DFT results

Compound & Space group & System & Method & Remark & Result \\
\hline
clean NiSi(010) (Pnma setting, b the shortest axis) & - & surface Ni atom (bonded to 6 Si, and to Hf of the adsorbate; 1.4 Å below the adsorbate-free surface's top heavy atom; one of 2 alike) beside intact adsorbed HfI4, adsorbed at an areal density of 0.89/nm² & r2SCAN on r2SCAN+rVV10 geometries & the thin slab distorts; the surface is metastable, as it has a lower form; partly dissociated, with a bond stretched by over 18%; at best metastable, as a reacted form is lower & Bader charge on Ni in the ground state -0.45 e; Bader charge on core-ionised Ni, counting the hole's positive charge -0.06 e \\
Ni atom inserted into amorphous Nb2O5 & - & charge state q = 0, arithmetic mean over cells & r²SCAN & a learned potential made the glass; charge or spin leaves the guest in some cells; an electronic state is unsure & Bader net charge q_B of Ni at the initial site of the migration path 0.73 e; net spin moment at the start of migration 0.0 μ_B; first-neighbor distance of Ni at the starting point of the migration path 1.91 Å; strain energy of the glass in the initial state of migration 1.32 eV \\
Au & Fm-3m, cubic & (111) cleavage with Ni replacing Au atoms at the fracture plane, Γ_Ni = 3.39 nm⁻² (1 per 4 primitive 2D cells), cell charge q = 0, cut between atomic planes spaced by 2.38 Å, post-cleavage state with Ni on the geometry-optimized surface & r²SCAN & - & partial charge on nickel from Bader analysis 0.45 e; shortest Ni-Au interatomic distance 2.71 Å; signed perpendicular distance Δz of Ni above the outermost atom of the host -0.22 Å; atomic magnetic moment of nickel 0.99 μ_B \\
an extra Ni atom in hydrogenated amorphous silicon carbonitride (SiCN:H) with 21% H & - & charge 0, mean over cells & r²SCAN & the glass is a bond-switching model; the guest binds to a flaw of the glass in some cells & Bader net charge q_B of Ni at the initial site of the migration path -0.11 e; net spin moment at the start of migration 0.0 μ_B; first-neighbor distance of Ni at the starting point of the migration path 1.86 Å; strain energy of the glass in the initial state of migration -0.15 eV \\